* ordered Hf0.5Ti0.5S2 (P2/m, No. 10), [010]–[001] shear strain: +1.5%: PBE+D3(BJ) lowest zone-centre optic mode frequency (negative when imaginary) -78.06 1/cm
* rhombohedral GaLaO3: SevenNet-0 (machine-learned potential) lowest zone-centre optic mode frequency (negative when imaginary) 19.82 1/cm
* InBPSb (R3m), at 3 GPa: DFT (r2SCAN) lowest zone-centre optic mode frequency (negative when imaginary) 65.61 1/cm
* MoOS (F-43m): DFT (PBEsol) lowest zone-centre optic mode frequency (negative when imaginary) 251.8 1/cm